AgSn2Bi in Cmcm, (001) surface, 17.1 Å film; DFT (PBEsol); density of electronic states g(E) within roughly 0.2 eV on either side of the Fermi level: 0.478 states/eV per atom
ilmenite-type MgGeO3, Pb(Mg) defect, 1 in every 8 substituted; HSE06 hybrid DFT (remark: doubtful: it includes the strain energy of another functional's geometry); energy of substitution: 6.33 eV
AgK2Fr3P2 in R-3m; r2SCAN meta-GGA; B_0: 19 GPa
MnN in I4/mmm, O substituting for N, 1 in 16; r2SCAN meta-GGA; density of electronic states g(E) within roughly 0.4 eV on either side of the Fermi level: 0.307 states/eV per atom; degree of spin polarisation around E_F: -1.09 %; maximum atom-resolved spin moment: 3.578 μ_B